First-principles data

Calculations on triclinic C₂₂H₁₈O₂ [P1̄, triclinic] (under 2 GPa) with HSE06+D3(BJ) yield a computed Eg (direct) of 3.026 eV.